DFT results

formula & symmetry & functional & remark & highest Γ-point phonon frequency [cm⁻¹] \\
\hline
In4GaAs2Sb3 & Imm2 & PET-OMat-S (machine-learned potential) & without LO-TO splitting & 207 \\